Calculated properties

CsCa(OH)$_{3}$ (P1) was studied in r2SCAN+rVV10, where its density equals 3.55 g/cm³, its energy above competing phases equals 13 meV/atom and its cohesive energy equals 4.14 eV/atom.
PtTl₂Cl₄ (P4/mmm, #123) was studied in r2SCAN+rVV10, where its density equals 6.00 g/cm³, its energy above competing phases equals 41 meV/atom and its cohesive energy equals 3.27 eV/atom.
ThCrSi (P4/nmm) was studied in DFT (PBE), where its density equals 8.53 g/cm³, its energy above competing phases equals 111 meV/atom, its cohesive energy equals 5.39 eV/atom and its states at Fermi level equals 0.46 per eV per atom.
Within DFT (r2SCAN), NaLuF$_{4}$ (P4/mmm) is found to have a density of 6.00 g/cm³ and an energy above competing phases of 20 meV/atom.
Within DFT (r2SCAN), GaGe2O5 (C2) is found to have a density of 3.62 g/cm³, an energy above competing phases of 148 meV/atom and a cohesive energy of 4.80 eV/atom.
rock-salt TlBr was studied in vdW-DF-cx, where its density equals 6.59 g/cm³ and its energy above competing phases equals 23 meV/atom. As measured, TlBr (Pm-3m) has a density of 7.5 g/cm³ (298 K).
TlRa$_{2}$PaO$_{6}$ (R-3) was studied in DFT (r2SCAN), where its density equals 9.49 g/cm³, its energy above competing phases equals -55 meV/atom and its cohesive energy equals 5.66 eV/atom.
Within PBE+U, Ni$_{2}$PtO$_{4}$ (Cmmm) is found to have a density of 7.75 g/cm³.
Within r2SCAN+D4, (C$_{4}$N$_{2}$Cl$_{4}$)(Cl$_{2}$) (P2/m) is found to have a density of 1.53 g/cm³.
Within DFT (r2SCAN), La2CoGaO6 (R-3) is found to have a density of 7.35 g/cm³ and a cohesive energy of 6.01 eV/atom.
KAu (P63/mmc) was studied in r2SCAN+rVV10, where its density equals 6.01 g/cm³, its energy above competing phases equals 12 meV/atom, its cohesive energy equals 2.63 eV/atom and its states at Fermi level equals 0.39 per eV per atom.
Within DFT (PBE), Al₈Fe₄U (I4/mmm, #139) is found to have a density of 5.94 g/cm³, an energy above competing phases of -3 meV/atom, a cohesive energy of 4.44 eV/atom and a states at Fermi level of 0.80 per eV per atom. In experiments on it, the density is 5.83 g/cm³ (ThMn12 type).
rock-salt LaS (Fm-3m) was studied in DFT (r2SCAN), where its density equals 5.56 g/cm³, its energy above competing phases equals -132 meV/atom, its cohesive energy equals 5.88 eV/atom and its states at Fermi level equals 0.59 per eV per atom. Experiment gives LaS (Fm-3m) a density of 5.75 g/cm³ (cubic) and a cohesive energy of 281 kcal/mol (298 K).
KZnP (P-6m2) was studied in r2SCAN+rVV10, where its density equals 3.14 g/cm³, its energy above competing phases equals 8 meV/atom and its cohesive energy equals 2.62 eV/atom.
Within DFT (r2SCAN), La4Rh3 (I-43d) is found to have a density of 7.91 g/cm³, an energy above competing phases of -5 meV/atom, a cohesive energy of 5.31 eV/atom and a states at Fermi level of 0.73 per eV per atom.
B$_{2}$O$_{3}$ (C2) was studied in r2SCAN+rVV10, where its density equals 2.35 g/cm³ and its cohesive energy equals 6.76 eV/atom. As measured, B2O3 (amorphous, vitreous) has a density of 1.8766 g/cm³ (273 K). As measured, B2O3 (phase not stated) has a cohesive energy of 6.18 eV per atom.